Task: estimate the PBEsol on HSE06 geometries result for oxygen-site sulfur in bixbyite In2O3 in Ia-3 (charge +1, spin 1/2, about C1 symmetry, nucleus: In with 6 O at 2.12 to 2.25 Å, 3.57 Å from the atom with the most spin) (remark: this charge is never the stable one; the isotropic part lacks core polarization).
Answer: isotropic part of the ¹¹⁵In hyperfine interaction -45.6 MHz and ¹¹⁵In anisotropic HF coupling A_aniso (A∥ = A_iso + 2A_aniso) -1.16 MHz

Task: estimate the r²SCAN on HSE06 geometries result for gallium-site osmium in InGaZnO4 in P2/m (Ga and Zn ordered in rows, charge +2, spin 1/2, about Cs symmetry, nucleus: In with 6 O at 2.15 to 2.28 Å, 3.72 Å from the atom with the most spin) (remark: the isotropic part lacks core polarization).
Answer: isotropic part of the ¹¹⁵In hyperfine interaction -5.79 MHz and ¹¹⁵In anisotropic HF coupling A_aniso (A∥ = A_iso + 2A_aniso) -0.10 MHz

Task: estimate the r²SCAN on HSE06 geometries result for phosphorus-site oxygen in zinc-blende InP in F-43m (charge 0, spin 1/2, about Td symmetry, nucleus: In with 4 P at 2.56 to 2.58 Å, 6.38 Å from the atom with the most spin, mean of 12 alike) (remark: the isotropic part lacks core polarization; in a test radical the isotropic part was over 25% off the all-electron value).
Answer: isotropic part of the ¹¹⁵In hyperfine interaction 84.4 MHz and ¹¹⁵In anisotropic HF coupling A_aniso (A∥ = A_iso + 2A_aniso) 2.94 MHz

Task: estimate the DD-PBE0 on HSE06 geometries result for In on Hf's site next to a vacancy of O in monoclinic HfO2 in P21/c (charge 0, spin 1/2, on the O site with 3 Hf at a mean 2.08 Å, about C1 symmetry, nucleus: In with 5 O at 2.12 to 2.32 Å, part of the defect and with the most spin) (remark: this charge is never the stable one; the isotropic part lacks core polarization).
Answer: isotropic part of the ¹¹⁵In hyperfine interaction 2920 MHz and ¹¹⁵In anisotropic HF coupling A_aniso (A∥ = A_iso + 2A_aniso) 72.3 MHz

Task: estimate the DD-PBE0 on HSE06 geometries result for In on Si's site in 4H-SiC in P63mc (4H polytype, charge 0, spin 1/2, on the hexagonal site of Si, about C1 symmetry, nucleus: In with 4 C at 2.10 to 2.18 Å, part of the defect, 2.18 Å from the atom with the most spin) (remark: the isotropic part lacks core polarization).
Answer: isotropic part of the ¹¹⁵In hyperfine interaction -233 MHz and ¹¹⁵In anisotropic HF coupling A_aniso (A∥ = A_iso + 2A_aniso) 61.4 MHz